Simulation summary

formula, symmetry, case, functional, result
Ti2ZnN (titanium zinc nitride), P63/mmc, (0001) facet, RPBE, ΔE_N (RPBE) -2.22 eV
Ba2PbAs2O8, R-3m, -, HSE06 with spin-orbit coupling, calculated VBM–CBM gap 4.9 eV
InZr2S4 (indium zirconium sulfide), Cm, -, r²SCAN+rVV10, weighted surface energy γ̄ (Wulff shape) 0.36 J m-2; dominant facet family's share of the equilibrium crystal shape (ECS) area 57 %; flatness of the Wulff polyhedron 3.221; elongation of the crystal's equilibrium form 1.03; degree of sphericity of the equilibrium crystal habit 0.73; formation energy at a particle size of 5 nm -1.422 eV per atom
BaLu2O4 (barium lutetium oxide), Pnma, -, hybrid DFT (HSE06), calculated VBM–CBM gap 4.7 eV
GaSiO3, I41/a, -, r²SCAN+rVV10, magnetic moment per atom 0.0 μB per atom
MoSb2 (molybdenum antimonide), C2/m, (2 0 -1) facet, DFT (r2SCAN), Ead of F using r²SCAN -0.34 eV
Cs3CdTe3 (cesium cadmium telluride), C2/m, -, r²SCAN+rVV10, bulk elastic modulus 16 GPa
Ge2SeS, Pmc21, -, HSE06+D3, cell volume per atom 22 Å^3/atom